Simulation summary

With r²SCAN, we obtain for Sr<sub>5</sub>Au<sub>2</sub>Ga (I4/mcm) a formation energy per atom of -0.6 eV atom⁻¹.
Calculations on MnPt<sub>5</sub>P (P4/mmm) with r²SCAN yield a calculated E<sub>gap</sub> of 0.0 eV.
With r²SCAN, we obtain for Ta3V3Rh2 (Pmm2) an optical reflectivity R at 450 nm of 62 %, an optical reflectivity R at 550 nm of 70 %, an optical reflectivity R at 633 nm of 68 % and an optical reflectivity R at 650 nm of 68 %.
Calculations on Sr<sub>3</sub>Mg<sub>2</sub>Sb<sub>4</sub> (C2/m) with r2SCAN+rVV10 yield a CIELAB lightness L* of 66, an a* coordinate in CIELAB color space of -1, a CIELAB yellow-blue coordinate b* of -5 and a CIELAB chroma C* of 5.
With r²SCAN, we obtain for Zr<sub>3</sub>Ni<sub>4</sub>Ge<sub>2</sub> (P-62m) an orbital-resolved DOS at E<sub>F</sub> for Zr 4d (eV⁻¹ per Zr atom) of 0.78, an orbital-resolved DOS at E<sub>F</sub> for Ni 3d (eV⁻¹ per Ni atom) of 0.86, an orbital-resolved DOS at E<sub>F</sub> for Ge 4s (eV⁻¹ per Ge atom) of 0.015 and an orbital-resolved DOS at E<sub>F</sub> for Ge 4p (eV⁻¹ per Ge atom) of 0.24.
Calculations on SrZr<sub>4</sub>Te<sub>8</sub> (C2/m) with r2SCAN+rVV10 yield an unscreened plasma frequency of 2.54 eV, an rms electron group velocity at E<sub>F</sub> of 4.51 ×10⁵ m/s, a ρλ of 35.2 ×10⁻¹⁶ Ω m², a lowest Drude plasma frequency of 0.45 eV, a highest plasma frequency ω<sub>p</sub> in any direction of 3.14 eV and a resistivity–mean free path product along the best axis of 23.6 ×10⁻¹⁶ Ω m².
With r²SCAN, we obtain for Y<sub>6</sub>Mg<sub>5</sub>Zn (Cmmm) a V<sub>zz</sub>(Zn) of 0.28 ×10²¹ V/m², an electric field gradient asymmetry η at the zinc nucleus of 0.08, an absolute value of eQV_zz/h at the zinc nucleus of 0.831 MHz and a highest nuclear quadrupole resonance frequency of zinc of 0.249 MHz.
Calculations on Cs<sub>2</sub>VCl<sub>5</sub>F (I4mm) with r2SCAN+U+rVV10 yield a magnetization M of 0.0 Bohr magnetons per atom.
Calculations on YRhAu2 (I-4m2) with r²SCAN yield an unscreened plasma frequency of 4.28 eV, an rms electron group velocity at E<sub>F</sub> of 5.93 ×10⁵ m/s, a ρλ of 17.0 ×10⁻¹⁶ Ω m², a lowest Drude plasma frequency of 3.96 eV, a highest plasma frequency ω<sub>p</sub> in any direction of 4.87 eV and a resistivity–mean free path product along the best axis of 13.4 ×10⁻¹⁶ Ω m².
With r2SCAN + spin-orbit coupling, we obtain for C12H24Br2N6S3Zn (R3) a valence-band spin splitting Δ<sub>v</sub> of 12 meV, a VB spin-splitting coefficient α of 0.08 eV Å and a spin-splitting energy ΔE (CB) of 0.00 meV.
With r2SCAN+rVV10, we obtain for Ba<sub>3</sub>SiBr<sub>2</sub> (Immm) an average volume per atom of 38 Å^3/atom.
With r²SCAN, we obtain for RhIrCu (P6<sub>3</sub>mc) a CIELAB lightness L* of 87, an a* coordinate in CIELAB color space of 1, a CIELAB yellow-blue coordinate b* of 1 and a CIELAB chroma C* of 2.
Calculations on ZrMn<sub>4</sub>Pt<sub>15</sub> (P4/mmm) with r²SCAN yield a magnetization M of 0.9 Bohr magnetons per atom.
Calculations on Sc<sub>8</sub>As<sub>3</sub>P<sub>3</sub>S (R-3m) with r²SCAN yield an average interband ε₂ between 800 and 2500 nm of 19.
Calculations on Rb3IrF8 (P63mc) with r²SCAN yield an occupation n_4p per Rb atom of 6.0, an occupied Rb 4p band centre relative to the VBM of -8.08 eV, an occupation n_5d per Ir atom of 6.1, an occupied Ir 5d band centre relative to the VBM of -3.89 eV, an occupation n_2p per F atom of 5.6 and an occupied F 2p band centre relative to the VBM of -3.26 eV.
Calculations on Mg14HfAl (Amm2) with r²SCAN yield a N(E<sub>F</sub>) with SOC of 0.45 per eV per atom and an atomisation energy per atom including spin-orbit effects of 2.07 eV atom⁻¹.